Simulation summary

According to GGA-PBEsol, Zn₃MgO₄ (No. 8) has an E_f of -1.78 eV/atom.